DFT results

r2SCANh gives Sm3SbO7 (Amm2) (remark: 4f moments left out) a net magnetic moment μ of 0.00 μB/atom.